compound  symmetry  system  method  remark  surface energy [J/m²]
cubic LiThCu4  F-43m  (100)-oriented surface  r2SCAN  -  1.28
tetragonal Fe11Rh5  P4/mmm  (102)-oriented surface  r2SCAN  -  2.56
tetragonal AgZn2GaS4  I-4  (101)-oriented surface  r2SCAN  -  0.66
CuPt-type In0.5Ga0.5P  -  (10-11)-oriented surface  r2SCAN  may be polar  0.93
tetragonal Fe4Co5  I4/mmm  (112)-oriented surface  r2SCAN  -  2.85
orthorhombic Sc15Mo8ReO48  Fmm2  (010)-oriented surface  r2SCAN  may be polar  0.82
monoclinic Sr2InReO6  P21/c  (10-2)-oriented surface  r2SCAN  -  0.70
tetragonal Y5Al3C4  P4/mbm  (100)-oriented surface  r2SCAN  -  1.58
rhombohedral YTi4N5  R-3m  (10-17)-oriented surface  r2SCAN  -  1.52
TiTe3  P21/m  (101) surface  rev-vdW-DF2  -  0.28
triclinic CuZr3(P2O7)4  P1  (001)-oriented surface  r2SCAN  -  0.63
Cd3Se2S  Cc  (13-3) surface  r2SCAN  -  0.40
cubic Hf6Os7Al16  Fm-3m  (210)-oriented surface  r2SCAN  -  2.14
V3AsO  Cmcm  (110) surface  r2SCAN  -  1.20
Ta3Ge2  P4/mbm  (211) surface  PBEsol  -  1.80
stannite copper cadmium germanium sulfide  -  (001)-oriented surface  r2SCAN  may be polar  1.13
hexagonal YZnGe  P63/mmc  (0001)-oriented surface  r2SCAN  -  1.52
Bi2TiO5  Cmc21  (100) surface  r2SCAN+rVV10  -  0.89
Ni5Pd2  Ibam  (110) surface  r2SCAN  -  1.68
CdInAsS  Pmn21  (122) surface  r2SCAN  -  0.51
trigonal Mg3Nb6O11  P-3m1  (01-11)-oriented surface  PBEsol  may be polar  1.56
tetragonal Mg4Sb2Te  I-42d  (110)-oriented surface  r2SCAN+rVV10  -  0.60
cubic LaAl3 (lanthanum trialuminide)  Pm-3m  (221)-oriented surface  r2SCAN  -  0.55
cubic ordered CdTe0.25S0.75  P-43m  (331)-oriented surface  r2SCAN  -  0.48
hexagonal ScCo3Si2  P6/mmm  (10-10)-oriented surface, non-spin-polarized  r2SCAN  -  2.58
tetragonal NdCo9Si4  I4/mcm  (112)-oriented surface  r2SCAN  -  2.27
YRhSn  P-62m  (11-21) surface  r2SCAN  -  1.20
orthorhombic In5As3Se3  Pmm2  (100)-oriented surface  r2SCAN  -  0.48
rhombohedral BiSc3Te2  R-3m  (10-11)-oriented surface  r2SCAN+rVV10  -  0.97
orthorhombic TlAgTe  Pnma  (201)-oriented surface  r2SCAN  -  0.25
SbS  P21/c  (12-1) surface  r2SCAN+rVV10  -  0.20
orthorhombic ordered Ta0.0625Nb0.9375B  Cmm2  (241)-oriented surface  r2SCAN  -  3.15